[PBEsol on r²SCAN+rVV10 geometries] vacuum-separated HfO2 (100) slab containing 6 cation planes and constructed from the non-centrosymmetric orthorhombic structure (space group Pca2_1), polar axis c, 1×2 cell, bare, doped with 1 Si for Hf per 51 Å² cell, dopants in the second cation layer (remark: not checked against measurements; the doped film is only metastable): Si substitution energy referenced to α-cristobalite (taken up) and monoclinic HfO2 (given off) = 0.325 eV per Si, doping-induced change in the vacuum level difference (dopant-side surface minus opposite surface) = -0.20 eV
[one-shot HSE06 on r²SCAN+rVV10 orbitals and geometries] a free-standing (100) film of 6 cation layers cut from polar orthorhombic (Pca21) ZrO2, polar axis c, 1×2 cell, bare, doped with 1 Si for Zr per 51 Å² cell, dopants in the second cation layer (remark: not checked against measurements; includes the doped film's leaving its phase): Si substitution energy referenced to α-cristobalite (taken up) and monoclinic ZrO2 (given off) = 0.610 eV per Si